1. CO adsorbed on hydroxylated monoclinic HfO2(-111), with 2.3 terminal OH, 2.3 bridging OH and 2.3 H2O per nm², coverage 0.76 per nm², intact: r²SCAN+rVV10 shortest bond length between an C atom of the adsorbate and an Hf atom of the surface 2.52 angstrom, largest change in C–O bond distance upon adsorption -0.002 angstrom
2. CH2NH(ads) on HfN(100) with Hf/N termination: rev-vdW-DF2 closest C(ads)–Hf(surf) contact 2.35 angstrom, closest N(ads)–Hf(surf) contact 2.05 angstrom, adsorbate C–H bond length 1.11 angstrom, adsorbate C–N bond length 1.48 angstrom, adsorbate N–H bond length 1.02 angstrom
3. CHCHCHC adsorbed on Si-terminated HfSi(210) (axes b < c < a): rev-vdW-DF2 closest C(ads)–Hf(surf) contact 2.08 angstrom, closest C(ads)–Si(surf) contact 1.90 angstrom, closest H(ads)–Hf(surf) contact 2.25 angstrom, maximum C-C bond length within the adsorbate 1.43 angstrom, longest C-H bond length in the adsorbate 1.12 angstrom